CsCl-type PdCa, neutral interstitial hydrogen (H_i), 32-atom cell / HSE / DOS near E_F (about ±0.4 eV): 0.308 states/eV per atom
Pd3CoLa4Ge4N4 (I-42m, no. 121) / GGA-PBEsol / DOS near E_F (about ±0.4 eV): 0.381 states/eV per atom / mixing energy relative to LaPdGeN and LaCoGeN in the P4/nmm structure: 0.596 meV/atom
ZnCoBa2N (P4/mmm, no. 123), substitutional iron on the zinc site (Fe_Zn), 1 in 6 / r2SCAN+rVV10 (remark: doubtful) / DOS near E_F (about ±0.4 eV): 0.592 states/eV per atom / spin polarisation of the electronic states near the Fermi level: -14.67 % / total spin magnetic moment of the cell: 4.171 μ_B / max. atomic spin moment m_s: 2.961 μ_B
Pt3CaB (Pm, no. 6), neutral calcium vacancy defect (Vac_Ca), 30-atom cell / GGA-PBEsol / DOS near E_F (about ±0.4 eV): 0.380 states/eV per atom
AuNaGe (Imm2, no. 44), neutral gold vacancy defect (Vac_Au), 24-atom cell / HSE12 / DOS near E_F (about ±0.4 eV): 0.217 states/eV per atom
Mn8Nb3Si (P3m1, no. 156) / r²SCAN (remark: doubtful) / DOS near E_F (about ±0.4 eV): 0.916 states/eV per atom / spin polarisation of the electronic states near the Fermi level: -9.52 % / max. atomic spin moment m_s: 2.723 μ_B
CuNiZr4 (I422, no. 97), substitutional tantalum on the zirconium site (Ta_Zr), 1 in 16 / r²SCAN / DOS near E_F (about ±0.4 eV): 1.086 states/eV per atom
SnAuPd2 (P4/mmm, no. 123) / r²SCAN / DOS near E_F (about ±0.4 eV): 0.491 states/eV per atom
B2 AlPd, substitutional gallium on the palladium site (Ga_Pd), 25% Ga / GGA-PBEsol / DOS near E_F (about ±0.4 eV): 0.274 states/eV per atom
Sr3CaAg4 (P4/mmm), neutral Sr vacancy (site 2 of 3), 32-atom cell / GGA-PBEsol / DOS near E_F (about ±0.4 eV): 0.652 states/eV per atom
Mn2LaGeSi (I4mm, no. 107) / GGA-PBEsol / DOS near E_F (about ±0.4 eV): 0.699 states/eV per atom / spin polarisation of the electronic states near the Fermi level: -20.59 % / max. atomic spin moment m_s: 1.887 μ_B
6R-TaS2 (R3m, no. 160) / DFT-LDA / DOS near E_F (about ±0.4 eV): 0.526 states/eV per atom
V5Se2S2 (C2/m, no. 12), neutral antisite sulfur on the selenium sublattice (S_Se), 27-atom cell / HSE / DOS near E_F (about ±0.4 eV): 0.445 states/eV per atom
Nb₂MoReSe₈ (#25), neutral antisite Re on the Se sublattice (site 2 of 4), supercell of 24 atoms / HSE / DOS near E_F (about ±0.4 eV): 0.226 states/eV per atom
phi-AgIn2 (I4/mcm), Ni substituting for In, 1 in 16 / rev-vdW-DF2 / DOS near E_F (about ±0.4 eV): 0.410 states/eV per atom
In5LiPr (P4/mmm, no. 123) / HSE / DOS near E_F (about ±0.4 eV): 0.331 states/eV per atom / spin polarisation of the electronic states near the Fermi level: -2.64 % / max. atomic spin moment m_s: 2.031 μ_B
Al3Co20B6 (Fm-3m, no. 225), substitutional nitrogen on the boron site (N_B), 1 in 6 / GGA-PBEsol / DOS near E_F (about ±0.4 eV): 1.081 states/eV per atom / spin polarisation of the electronic states near the Fermi level: -39.31 % / total spin magnetic moment of the cell: 16.48 μ_B / max. atomic spin moment m_s: 1.194 μ_B
FeRu2Ti3 (P4/mmm, no. 123) / LDA (VWN) (remark: doubtful: the average over energy may be far from the value at the Fermi level itself, and can even change the other way) / DOS near E_F (about ±0.4 eV): 0.438 states/eV per atom
AuRuNb6 (Pm-3, no. 200), neutral antisite gold on the ruthenium sublattice (Au_Ru), 32-atom cell / HISS / DOS near E_F (about ±0.4 eV): 0.683 states/eV per atom
Cu10MgSr (Pmmm, no. 47), substitutional silver on the copper site (Ag_Cu) (site 4 of 5), 1 in 40 / HSE / DOS near E_F (about ±0.4 eV): 0.280 states/eV per atom
Mo3SnS4Se4 (P3m1) / HSE / DOS near E_F (about ±0.4 eV): 0.097 states/eV per atom
ZnTiMg (P4/nmm, no. 129), substitutional copper on the magnesium site (Cu_Mg), 1 in 8 / r²SCAN / DOS near E_F (about ±0.4 eV): 0.620 states/eV per atom
GaIr2Ti (P4/mmm, no. 123), neutral antisite gallium on the titanium sublattice (Ga_Ti), 32-atom cell / HISS / DOS near E_F (about ±0.4 eV): 0.236 states/eV per atom
SrIr5Zn7 (C2), Cd substituting for Zn (next to 5 Ir, 1 Sr and 4 Zn), 1 in 14 / GGA-PBEsol / DOS near E_F (about ±0.4 eV): 0.588 states/eV per atom
Sn6CuAu3Ni2 (P-31m, no. 162), substitutional lithium on the gold site (Li_Au) (next to 2 Ni and 6 Sn), 1 in 9 / HSE / DOS near E_F (about ±0.4 eV): 0.314 states/eV per atom
Pd3Au2In2Sn (R3m) / HSE / DOS near E_F (about ±0.4 eV): 0.297 states/eV per atom
GaSiTe4 (I-4, no. 82), substitutional sulfur on the tellurium site (S_Te), 1 in 20 / r²SCAN / DOS near E_F (about ±0.4 eV): 0.493 states/eV per atom
MnPd6In (P4/mmm), neutral In vacancy, 32-atom cell / r²SCAN / DOS near E_F (about ±0.4 eV): 0.803 states/eV per atom / spin polarisation of the electronic states near the Fermi level: -11.19 % / total spin magnetic moment of the cell: 20.64 μ_B / max. atomic spin moment m_s: 4.278 μ_B
AgBi2F8 (C2/m), neutral Bi vacancy, 33-atom cell / AM05 (remark: doubtful: the average over energy may be far from the value at the Fermi level itself, and can even change the other way) / DOS near E_F (about ±0.4 eV): 0.209 states/eV per atom
La3Co2Sn7 (P2/m) / optPBE-vdW / DOS near E_F (about ±0.4 eV): 0.692 states/eV per atom
WSi (P4/nmm, no. 129), substitutional germanium on the silicon site (Ge_Si), 1 in 16 / DFT-LDA / DOS near E_F (about ±0.4 eV): 0.288 states/eV per atom
BaMg2Ag4 (I4/mmm), neutral Ba vacancy, 28-atom cell / AM05 / DOS near E_F (about ±0.4 eV): 0.368 states/eV per atom